Simulation summary

At the LDA level, Al3FeTi2 [P6_3/mmc] shows a density of states within about 0.4 eV of the Fermi level of 1.045 states/eV per atom and a largest spin moment on one atom of 0.001 μB.

According to GGA-PBEsol, an Y-for-Ir substitution in D019 Ir3Mo (1 in every 18 substituted) has a substitution energy of 1.8 eV.

At the vdW-DF2 level, the (100) face of AlCuPd2 [I4/mmm] (6.0-Å-thick slab) (remark: doubtful) shows a density of states within about 0.2 eV of the Fermi level of 0.282 states/eV per atom.

At the optB88-vdW level, a neutral I vacancy (site 1 of 2) in NaYIn2I6 [R3] (30-atom cell) shows a net spin moment of the cell of 1 μB and a largest spin moment on one atom of 0.346 μB.